[LAK on r2SCAN geometries] amorphous Ga-Zn oxide (Ga:Zn = 1:5), Zn atom (bonded to 4 O; 3.84 Å from the defect) (the higher in coupling of 2 such) at an O vacancy holding one H (charge -1; as H on metal; the missing O was bonded to 1 Ga and 2 Zn; nearest metals Ga at 1.5 Å, Zn at 1.5 Å, Zn at 1.9 Å, Zn at 3.1 Å and Zn at 3.2 Å) (remark: such values missed their lab check; a learned potential made the glass; it may ionize in a larger cell; metals trap two of the electrons, and in HSE06 such forms are almost never as stable as charge +1): quadrupole coupling C_Q of ⁶⁷Zn = 32.2 MHz
[HSE06 on r2SCAN geometries] amorphous In-Ga-Zn oxide (In:Ga:Zn = 5:1:6), Zn atom (bonded to 4 O; 2.90 Å from the defect) (the lower in coupling of 2 such) at interstitial H (charge -1; as H on metal; nearest metals Zn at 1.7 Å, Zn at 1.8 Å, Zn at 2.9 Å, Zn at 2.9 Å and In at 3.1 Å) (remark: such values missed their lab check; a learned potential made the glass; usually not the lowest form at this charge): quadrupole coupling C_Q of ⁶⁷Zn = -12.5 MHz
[HSE06 on r2SCAN geometries] amorphous GaZnO_x (Ga/Zn = 1/2), Zn atom (bonded to 4 O at 1.90 to 2.10 Å), pristine, quenched model 7 (remark: such values missed their lab check; a learned potential made the glass; the sign means little, as η is near 1): quadrupole coupling C_Q of ⁶⁷Zn = -20.0 MHz
[HSE06 on r2SCAN geometries] amorphous In-Ga-Zn oxide (In:Ga:Zn = 1:3:6), Zn atom (bonded to 4 O; to 5 O without the defect; 3.45 Å from the defect) at an O vacancy with one H 3.7 Å away (charge -1; as H on metal; the missing O was bonded to 1 Ga and 3 Zn; the metals nearest to the vacant site are Ga at 1.3 Å, Ga at 1.7 Å, Zn at 2.3 Å, Zn at 3.3 Å and Zn at 3.4 Å) (remark: such values missed their lab check; a learned potential made the glass; metals trap two of the electrons, and in HSE06 such forms are almost never as stable as charge +1): quadrupole coupling C_Q of ⁶⁷Zn = -16.2 MHz
[r2SCAN meta-GGA] amorphous GaZnO_x (Ga/Zn = 1/1), Zn atom (bonded to 4 O at 1.91 to 2.00 Å), pristine, quenched model 3 (remark: such values missed their lab check; a learned potential made the glass): quadrupole coupling C_Q of ⁶⁷Zn = -12.4 MHz, field-gradient asymmetry η = 0.58
[LAK on r2SCAN geometries] amorphous GaZnO_x (Ga/Zn = 2/1), Zn atom (bonded to 4 O; 2.83 Å from the defect) at an O vacancy with one H 2.0 Å away (charge -1; as H on metal; the missing O was bonded to 2 Ga and 2 Zn; the metals nearest to the vacant site are Ga at 1.5 Å, Zn at 1.6 Å, Ga at 2.0 Å, Zn at 2.7 Å and Zn at 2.8 Å) (remark: such values missed their lab check; a learned potential made the glass; metals trap two of the electrons): quadrupole coupling C_Q of ⁶⁷Zn = 23.6 MHz
[HSE06 on r2SCAN geometries] amorphous In-Zn oxide (In:Zn = 1:1), Zn atom (bonded to 4 O at 1.86 to 2.02 Å), defect-free, quenched sample 7 (remark: such values missed their lab check; a learned potential made the glass): quadrupole coupling C_Q of ⁶⁷Zn = 26.1 MHz
[r2SCAN meta-GGA] amorphous InZnO_x (In/Zn = 2/1), Zn atom (bonded to 4 O at 1.89 to 2.16 Å), pristine, quenched model 6 (remark: such values missed their lab check; a learned potential made the glass): quadrupole coupling C_Q of ⁶⁷Zn = 23.7 MHz, field-gradient asymmetry η = 0.27